AM05 run on Zn2Cd2STe3 [C2] finished: volume = 29 A^3/atom
BEEF-vdW run on Al3BP3As [Pmm2] finished: volume = 19 A^3/atom
SOGGA11 run on Ag2LiS4Sb [I-4] finished: volume = 26 A^3/atom
AM05 run on InPb [P4/mmm] (remark: without LO-TO splitting) finished: highest Γ-point phonon frequency = 89 1/cm
PBEsol run on ordered Mg0.5Hg0.5C2N2S2 [I-4] finished: elastic stiffness constant C13 = 3.37 GPa, elastic stiffness constant C33 = 2.75 GPa, elastic stiffness constant C44 = 3.75 GPa, ν_VRH = 0.234, longitudinal sound speed in the polycrystalline material = 1.839 km/s, transverse acoustic velocity v_T in polycrystalline form = 1.084 km/s
HSE06 run on O12Se3Te [P2], sheared by +1.5% between the [001] and [010] axes finished: calculated energy gap = 2.8 eV
PET-MAD-S 1.6 (machine-learned potential) run on ZrCuIn5 [P4/mmm] (remark: without LO-TO splitting) finished: highest Γ-point phonon frequency = 175 1/cm
PBEsol run on GaO4ScZn [Imma] finished: E_f = -2.4 eV atom⁻¹
HLE16 run on ordered In0.2Ga0.4Al0.4N [Cm] finished: ⟨ε_∞⟩ = 4.873, n_avg (long-wavelength limit, mean over directions) = 2.208
PBEsol run on ordered Zn0.5Cd1.5InPN4 [P1] finished: G_Hill = 64.93 GPa, VRH Young's modulus = 171.1 GPa, highest phonon frequency at q = 0 for the cell used in the calculation = 915.1 1/cm, mixing enthalpy with respect to Pmn21 Zn2InPN4 and Pmn21 Cd2InPN4 = 11.86 meV/atom, ν_VRH = 0.318, longitudinal sound speed in the polycrystalline material = 6.093 km/s
PBEsol run on ordered Cd0.25Zn0.75S0.25Te0.75 [Amm2] finished: transverse acoustic velocity v_T in polycrystalline form = 2.001 km/s, elastic Debye temperature θ_D = 222.1 K
LDA run on Ba2H6Os [Fm-3m] finished: E_f = -0.7 eV atom⁻¹
HSE12 run on AlCaZn2 [R-3m] finished: density of states within about 0.2 eV of the Fermi energy = 0.325 states/eV per atom, Fermi velocity averaged over the Fermi surface = 8.825 10⁵ m/s
SevenNet-l3i5 (machine-learned potential) run on B2Cr2In [Cmmm], +1.5% uniaxial strain parallel to [010] finished: volume = 11 A^3/atom
BEEF-vdW run on NiPt3Al8 [Pm-3m] finished: volume = 17 A^3/atom
LDA run on CS14 [R-3m], external pressure of 6 GPa finished: calculated energy gap = 1.6 eV
PBEsol run on orthorhombic perovskite bismuth indate [Pna2_1], -1.2% (001) biaxial strain (remark: without LO-TO splitting) finished: highest Γ-point phonon frequency = 582 1/cm
r²SCAN run on dimolybdenum nitride [R-3m], external pressure of 4 GPa finished: volume change = -1.187 %
MACE-MPA-0 (machine-learned potential) run on Al2Hf3Mo [P-3m1] finished: lowest optical-branch frequency at the BZ center (negative for an imaginary mode) = 86.10 1/cm
PBEsol run on In3Ni2Zr [P6/mmm] finished: density of states within about 0.2 eV of the Fermi energy = 0.514 states/eV per atom, G_Hill = 53.73 GPa, VRH Young's modulus = 140.0 GPa, elastic stiffness constant C11 = 167.8 GPa, elastic stiffness constant C12 = 87.47 GPa, elastic stiffness constant C13 = 86.45 GPa
r²SCAN run on Ag3S4Ti [P-43m] finished: density of states within about 0.2 eV of the Fermi energy = 0.594 states/eV per atom
r²SCAN run on IrLu2MgO6 [R-3], lattice parameters set to MgLu2CoO6 values finished: density of states within about 0.2 eV of the Fermi energy = 0.394 states/eV per atom, electron spin polarization in an energy window around E_F = -85.39 %, largest local spin magnetic moment μ_spin = 0.492 μB
r²SCAN run on Ba2CrMgO6 [Fm-3m] (remark: doubtful) finished: hole effective mass (harmonic mean over directions) = 2.037 mₑ
PBE0 run on LiOsPbTa [F-43m] finished: calculated energy gap = 2.0 eV
optB88-vdW run on CaMn2O8 [P-3m1] finished: calculated lowest direct bandgap = 1.564 eV
r²SCAN run on Ca2Ga3SiY6 [I4mm] finished: theoretical density = 4.274 g/cm³, mean distance to the closest neighbouring atom = 3.116 Å, a = 4.980 Å, unit cell dimension c = 26.66 Å, mean distance d_avg of the 14 nearest atoms from the Ca site = 3.953 Å
HSE12s+SOC run on ZrAuZn4 [P6/mmm], -0.8% biaxial strain in the (11-20) plane finished: density of states within about 0.2 eV of the Fermi energy = 0.358 states/eV per atom
r2SCAN+SOC run on ZrW2C [P63/mmc] finished: density of states within about 0.2 eV of the Fermi energy = 0.663 states/eV per atom
LDA run on As3B4In2Sb3 [P3m1] finished: E_f = 0.3 eV atom⁻¹
PBEsol run on AgCu3Rh2 [P4/mmm], lattice parameters set to Rh2AgZn3 values finished: density of states within about 0.2 eV of the Fermi energy = 1.055 states/eV per atom, electron spin polarization in an energy window around E_F = -16.20 %, largest local spin magnetic moment μ_spin = 0.578 μB, ħω_p (directional average) = 4.874 eV, intraband plasma energy for polarisation parallel to the basal plane = 5.017 eV, unscreened plasma frequency along c = 4.575 eV
r²SCAN run on C2N2S2Zn [P2_1/c] (remark: doubtful) finished: hole effective mass (harmonic mean over directions) = 3.327 mₑ
SOGGA run on Al3Ta2 [Fdd2] (remark: doubtful: it includes the strain energy of another functional's geometry) finished: E_f = -0.2 eV atom⁻¹; vs observed: Al3Ta2 (phase not stated): formation enthalpy = -94.6 kJ/mol (298 K, Knudsen effusion mass spectrometry)